Calculated properties

At the hybrid DFT (HSE06) level, Ta3Sn in Pm-3n (-1% uniaxial strain along [111]) (remark: doubtful: the k-mesh, or the interpolation on it, may be too coarse) shows a density of states within about 0.2 eV of the Fermi level of 0.831 states/eV per atom.
At the DFT-PBEsol level, Au3GaBi2 in I4/mmm (on the lattice of Au3SnBi2) (remark: doubtful) shows a density of states within about 0.2 eV of the Fermi level of 0.440 states/eV per atom.